Computed values

[PBEsol+SOC] UCoAl (P6̄2m) (remark: doubtful: the run may have ended in a false, metastable or unconverged electronic or spin state): total magnetic moment per atom = 0.00 μB/atom
[HSE] NaLiZnSe₂ (C2/m), (010) facet, 6.1 Å thick layer: electron affinity (EA) = 3.11 eV
[HSE03] Sc₅Sb₄S (I4/mmm), (001) facet, 14.2 Å thick layer (remark: doubtful: it includes the strain energy of another functional's geometry): γ_surf = 0.60 J/m2
[PET-MAD-S 1.6 (machine-learned potential)] Pd₂InSb (P6̄m2), antimony-site silicon, site fraction 1/8: ΔE_sub = 0.35 eV
[GGA-PBEsol] RbLaS₂ (R3̄m), neutral vacancy on the rubidium sublattice, relative to the pure elements, supercell of 28 atoms: defect formation energy = 3.65 eV
[MS-B86bl] Heusler MnCo₂Si (Fm3̄m), manganese-site arsenic, site fraction 1/8: average DOS within approximately ±0.4 eV of the Fermi level = 0.276 states/eV per atom, spin polarization around the Fermi energy = 95.79 %, M_tot per cell = 38 μ_B, largest local spin magnetic moment μ_spin = 3.165 μ_B
[GGA-PBEsol] HfSnS₄ (Imma), hafnium-site aluminum, site fraction 1/4: ΔE_sub = 2.60 eV
[GW (G₀W₀@r²SCAN)] MgPbSn₂Te₄ (P2/m): calculated HOMO-LUMO gap = 0.130 eV
[LAK] Zr2Ru3NiGe3 (Amm2) (remark: doubtful: it includes the strain energy of another functional's geometry): ΔH_f = -0.52 eV/atom
[r²SCAN+SOC] NbCuTe₂ (P2₁/m), (001) facet, 13.8 Å thick layer: work function Φ = 4.22 eV
[OFR2] TaNbW6 (Imm2) (remark: doubtful: it includes the strain energy of another functional's geometry): ΔH_f = -0.08 eV/atom
[DFT-LDA] ZnO (I4/m), (110) facet, 11.6 Å thick layer: IP = 6.14 eV [lab value: ZnO (P63mc): ionisation energy 7.82 eV (photoemission threshold)]
[HISS] Be₄B (P4/nmm), (100) facet, 10.0 Å thick layer: work function Φ = 4.88 eV
[r²SCAN] Ni2AuIn (P4/mmm): unit cell dimension a = 4.004 Å, length of lattice vector c = 3.583 Å
[GGA-PBEsol] W₂PtPd₃, (110)-cut slab, film thickness ~9 Å, plane indexed on the ordered lattice: work function Φ = 5.21 eV
[TPSSh] InGa₃TeSe₃ (P1), neutral selenium-on-tellurium antisite defect (site 1 of 2), supercell of 32 atoms: calculated largest energy gap near the Fermi level = 1.227 eV, calculated HOMO-LUMO gap = 1.227 eV
[GGA-PBEsol] WPdNi₆ (P4/mmm), neutral vacancy on the palladium sublattice, relative to the pure elements, supercell of 32 atoms: defect formation energy = 1.75 eV
[DFT-LDA] B2 PdAl, aluminum-site copper, site fraction 1/16: average DOS within approximately ±0.4 eV of the Fermi level = 0.329 states/eV per atom
[r²SCAN+SOC] HfCu₂Si₂ (I4/mmm), (100) facet, 7.4 Å thick layer: γ_surf = 1.87 J/m2
[HSE] Pb4GeTe5 (I4), (110) surface, 14.2 Å film: IP = 4.80 eV
[r²SCAN] V2WMoSi8 (P2/m), Hf substituting for V (site 2 of 2), 1 in 4: ΔE_sub = 0.84 eV
[BEEF-vdW] ordered Ge₁.₅Si₅.₅C (P1), carbon-site phosphorus (next to 4 Si), site fraction 1/4 (remark: doubtful: it includes the strain energy of another functional's geometry): ΔE_sub = -1.37 eV
[GGA-PBEsol] MgFe₆Ge₄ (R3̄m), (0001) facet, 19.5 Å thick layer: γ_surf = 1.61 J/m2
[SCAN+rVV10] CdGa₄O₇ (C2/c), neutral vacancy on the gallium sublattice (site 2 of 2), supercell of 24 atoms: M_tot per cell = 3 μ_B, largest local spin magnetic moment μ_spin = 0.737 μ_B
[OFR2] MgZr₃ (Fmmm): calculated E_gap = 0.00 eV
[HSEsol] Sr₁₄CaMg (P4/mmm), neutral vacancy on the strontium sublattice (site 5 of 5), supercell of 32 atoms: average DOS within approximately ±0.4 eV of the Fermi level = 1.065 states/eV per atom
[HSE] Na₄Al₂Sc₂Te₅Se₃ (Cm): ρ = 4.432 g/cm^3, nearest-neighbor distance averaged over all atoms = 2.808 Å, unit cell dimension a = 14.12 Å, b = 8.041 Å, length of lattice vector c = 8.656 Å, conventional unit-cell parameter β = 122.1 degrees
[r²SCAN] ordered Hf₂.₅Zr₀.₅Fe (Cm): ρ = 11.84 g/cm^3, unit cell dimension a = 10.84 Å, b = 3.222 Å, length of lattice vector c = 8.819 Å
[GGA-PBEsol] RbUO3 (Pm-3m), K substituting for Rb, 1 in 7: M_tot per cell = 7 μ_B, largest local spin magnetic moment μ_spin = 0.849 μ_B
[DFT-LDA] ordered Sc₅Sb₁.₅As₁.₅ (P6̄2m), arsenic-site gallium, site fraction 1/6 (remark: doubtful: it includes the strain energy of another functional's geometry): ΔE_sub = 1.43 eV
[HSE] AgCu₃ (P4/mmm): calculated E_gap = 0.00 eV
[HSE] Hf2NiCu3Ga2 (P3m1), (11-20) surface, 6.2 Å film: average DOS within approximately ±0.2 eV of the Fermi level = 0.542 states/eV per atom